First-principles data

Nb2SC MAX phase, C(i)×, calculated in a cell of 32 atoms by TPSS → D(E) averaged from about 0.4 eV below to about 0.4 eV above EF 0.394 states/eV per atom
SnMoS4 (space group P21/m) by DFT (LDA) → D(E) averaged from about 0.4 eV below to about 0.4 eV above EF 0.279 states/eV per atom
Mg3Al4 (space group C2/m), Zn(Al) (next to 6 Al and 6 Mg), Zn doping level: 5% by DFT (LDA) (remark: doubtful: the cells may differ in a second way, such as a distortion that only some of them made, so their differences needn't come from the stated change) → D(E) averaged from about 0.4 eV below to about 0.4 eV above EF 0.412 states/eV per atom
Hf2TiCN2 (space group P3m1), B(C), 1 out of 4 by DFT-PBEsol → D(E) averaged from about 0.4 eV below to about 0.4 eV above EF 0.281 states/eV per atom